DFT results

r2SCAN+U with the gap of HSE06, with independent particles gives double perovskite Ba2MnWO6 (space group Fm-3m) (gap: HSE06, wavelength: 285, period: 100, width: 30, height: 150) a Re(ñ) of the film at 285 nm of 2.55 and an optical constant k of the film at 285 nm of 0.01.